DFT results

formula  symmetry  theory  result
stannous orthophosphate  P2_1/c, No. 14  r2SCAN + SOC  spin splitting ΔEVB 0.00 meV; valence-band spin-splitting constant 0.00 eV Å; conduction-band spin splitting 0.00 meV; spin-splitting parameter α of the conduction band 0.00 eV Å
C13H14BrNO  P2_1, No. 4  r2SCAN + SOC  spin splitting ΔEVB 0.00 meV; conduction-band spin splitting 0.00 meV
C6H6Br2O3  C2/c, No. 15  r2SCAN + SOC  spin splitting ΔEVB 0.00 meV; valence-band spin-splitting constant 0.00 eV Å; conduction-band spin splitting 0.00 meV; spin-splitting parameter α of the conduction band 0.00 eV Å
C30H38N6O2  P-1, No. 2  r2SCAN + SOC  spin splitting ΔEVB 0.00 meV; valence-band spin-splitting constant 0.00 eV Å; conduction-band spin splitting 0.00 meV; spin-splitting parameter α of the conduction band 0.00 eV Å
WSr2Rb2O6  C2/m, No. 12  r2SCAN + SOC  spin splitting ΔEVB 0.00 meV; valence-band spin-splitting constant 0.00 eV Å; conduction-band spin splitting 0.00 meV; spin-splitting parameter α of the conduction band 0.00 eV Å
OsSr2N4  P2_1/m, No. 11  r2SCAN + SOC  spin splitting ΔEVB 0.00 meV; valence-band spin-splitting constant 0.00 eV Å; conduction-band spin splitting 0.00 meV; spin-splitting parameter α of the conduction band 0.00 eV Å
C10H12N6O2  P21/c  r2SCAN + SOC  spin splitting ΔEVB 0.00 meV; valence-band spin-splitting constant 0.00 eV Å; conduction-band spin splitting 0.00 meV; spin-splitting parameter α of the conduction band 0.00 eV Å
C26H28N6O4S2  P-1, No. 2  r2SCAN + SOC  spin splitting ΔEVB 0.00 meV; valence-band spin-splitting constant 0.00 eV Å; conduction-band spin splitting 0.00 meV; spin-splitting parameter α of the conduction band 0.00 eV Å